Calculated properties

r2SCAN+U gives Ba2Cu3O4Br2 (No. 139) a depth of the opposite-spin VBM below the overall VBM of 0.86 eV and an opposite-spin conduction band edge above the CBM of 0.02 eV. r2SCAN+U gives Mg30CoCrO32 (P4/mmm) a depth of the opposite-spin VBM below the overall VBM of 0.72 eV and an opposite-spin conduction band edge above the CBM of 0.78 eV. r2SCAN+U gives FeInAlF6 (No. 5) a depth of the opposite-spin VBM below the overall VBM of 0.73 eV and an opposite-spin conduction band edge above the CBM of 0.16 eV. r2SCAN+U gives MnVO4 (Pc) a depth of the opposite-spin VBM below the overall VBM of 1.25 eV and an opposite-spin conduction band edge above the CBM of 0.75 eV. r2SCAN+rVV10 predicts that Am(SO4)2·4H2O (Fddd) has a depth of the opposite-spin VBM below the overall VBM of 0.23 eV and an opposite-spin conduction band edge above the CBM of 2.05 eV. r2SCAN gives Sr11Re4O24 (No. 88) a depth of the opposite-spin VBM below the overall VBM of 2.34 eV and an opposite-spin conduction band edge above the CBM of 0.08 eV. r2SCAN+rVV10 predicts that C11H15CuN3O5 (No. 2) has a depth of the opposite-spin VBM below the overall VBM of 0.00 eV and an opposite-spin conduction band edge above the CBM of 0.76 eV. r2SCAN+rVV10 predicts that CrSeBr (chromium selenide bromide) (No. 156) has a depth of the opposite-spin VBM below the overall VBM of 0.41 eV and an opposite-spin conduction band edge above the CBM of 0.73 eV. r2SCAN gives BaCrSe2F (P21/m) a depth of the opposite-spin VBM below the overall VBM of 0.20 eV and an opposite-spin conduction band edge above the CBM of 0.58 eV. r2SCAN gives KCuNpS3 (No. 63) a depth of the opposite-spin VBM below the overall VBM of 0.26 eV and an opposite-spin conduction band edge above the CBM of 0.67 eV. r2SCAN+U predicts that Ac2NpO5 (No. 15) has a depth of the opposite-spin VBM below the overall VBM of 1.77 eV and an opposite-spin conduction band edge above the CBM of 0.12 eV. r2SCAN+U gives Cs2PuF6 (P-3m1) a depth of the opposite-spin VBM below the overall VBM of 2.10 eV and an opposite-spin conduction band edge above the CBM of 0.99 eV. r2SCAN+U gives Bi25FeO39 (No. 146) a depth of the opposite-spin VBM below the overall VBM of 0.03 eV and an opposite-spin conduction band edge above the CBM of 0.03 eV. r2SCAN+U gives Li2SrNpBr8 (No. 2) a depth of the opposite-spin VBM below the overall VBM of 0.00 eV and an opposite-spin conduction band edge above the CBM of 0.81 eV. r2SCAN+U+rVV10 predicts that NaCuNpCl6 (No. 163) has a depth of the opposite-spin VBM below the overall VBM of 0.11 eV and an opposite-spin conduction band edge above the CBM of 0.50 eV. r2SCAN predicts that Ba7Nb3O15 (P1) has a depth of the opposite-spin VBM below the overall VBM of 0.01 eV and an opposite-spin conduction band edge above the CBM of 3.07 eV. r2SCAN+U+rVV10 predicts that MoSe6ICl6 (No. 2) has a depth of the opposite-spin VBM below the overall VBM of 0.02 eV and an opposite-spin conduction band edge above the CBM of 0.93 eV. r2SCAN+U gives CrTi2V3(PO4)6 (P1) a depth of the opposite-spin VBM below the overall VBM of 0.06 eV and an opposite-spin conduction band edge above the CBM of 0.08 eV. r2SCAN+U+rVV10 gives RbKMnCl6 (No. 149) a depth of the opposite-spin VBM below the overall VBM of 0.01 eV and an opposite-spin conduction band edge above the CBM of 1.75 eV. r2SCAN+U predicts that TlCe(CO3)2 (No. 15) has a depth of the opposite-spin VBM below the overall VBM of 2.06 eV and an opposite-spin conduction band edge above the CBM of 0.72 eV. r2SCAN+U gives Ni2MnSbO6 (No. 1) a depth of the opposite-spin VBM below the overall VBM of 0.47 eV and an opposite-spin conduction band edge above the CBM of 1.54 eV. r2SCAN+U+rVV10 gives CoSn2F6·6H2O (No. 2) a depth of the opposite-spin VBM below the overall VBM of 0.16 eV and an opposite-spin conduction band edge above the CBM of 0.59 eV. r2SCAN+rVV10 gives Rb2U3Se8 (C2/m) a depth of the opposite-spin VBM below the overall VBM of 0.77 eV and an opposite-spin conduction band edge above the CBM of 0.34 eV. r2SCAN+U gives Ce2(SeO3)3 (No. 62) a depth of the opposite-spin VBM below the overall VBM of 1.79 eV and an opposite-spin conduction band edge above the CBM of 0.35 eV. r2SCAN predicts that Eu2BiVO6 (No. 36) has a depth of the opposite-spin VBM below the overall VBM of 3.10 eV and an opposite-spin conduction band edge above the CBM of 0.42 eV. r2SCAN+U predicts that CuFe2Ti3(PO4)6 (No. 1) has a depth of the opposite-spin VBM below the overall VBM of 0.28 eV and an opposite-spin conduction band edge above the CBM of 0.40 eV. r2SCAN gives Ba3V2O3S4 (No. 173) a depth of the opposite-spin VBM below the overall VBM of 0.78 eV and an opposite-spin conduction band edge above the CBM of 0.52 eV. r2SCAN+U predicts that Mg(VO)2(PO4)2 (No. 5) has a depth of the opposite-spin VBM below the overall VBM of 1.34 eV and an opposite-spin conduction band edge above the CBM of 0.71 eV. r2SCAN+rVV10 predicts that UI2Cl (No. 63) has a depth of the opposite-spin VBM below the overall VBM of 2.02 eV and an opposite-spin conduction band edge above the CBM of 0.72 eV. r2SCAN+rVV10 predicts that Bi2CuUS6 (No. 146) has a depth of the opposite-spin VBM below the overall VBM of 0.03 eV and an opposite-spin conduction band edge above the CBM of 0.43 eV. r2SCAN+rVV10 predicts that K2ScNpSe4 (No. 10) has a depth of the opposite-spin VBM below the overall VBM of 1.60 eV and an opposite-spin conduction band edge above the CBM of 0.17 eV. r2SCAN+rVV10 gives C13H11CuN3O2S (No. 2) a depth of the opposite-spin VBM below the overall VBM of 0.02 eV and an opposite-spin conduction band edge above the CBM of 0.58 eV.